Ge4SSeTe2 (space group Pm)
functional: LDA
remark: doubtful: the gap is so narrow that the bands may be inverted
harmonic mean of the directional hole effective masses: 0.177 mₑ

TaWN2 (space group Pmm2), Pmm2 configuration, 33% heteroatomic pairs
functional: PBEsol
ΔEf: -0.85 eV atom⁻¹